At the r2SCAN level, the (0001) surface of MnFe3N5 (P3m1) (slab: large) shows a COOH adsorption energy (r2SCAN) of -0.72 eV.
At the r2SCAN level, the (110) surface of Pd2Cd3In2 (Ibam) (slab: large) shows a COOH adsorption energy (r2SCAN) of -0.69 eV, a HCOO adsorption energy (r2SCAN) of -1.34 eV and a COOH adsorption energy minus HCOO adsorption energy with the r2SCAN meta-GGA functional of 0.64 eV.
At the r2SCAN level, Co3AuGa2(001) surface (Pmma) (slab: large) shows a COOH adsorption energy (r2SCAN) of -1.04 eV, a HCOO adsorption energy (r2SCAN) of -1.88 eV and a COOH adsorption energy minus HCOO adsorption energy with the r2SCAN meta-GGA functional of 0.84 eV.
At the r2SCAN level, cobalt(II) selenide(10-10) surface (R3m) (slab: large) shows a COOH adsorption energy (r2SCAN) of -0.88 eV, a HCOO adsorption energy (r2SCAN) of -1.99 eV and a COOH adsorption energy minus HCOO adsorption energy with the r2SCAN meta-GGA functional of 1.110 eV.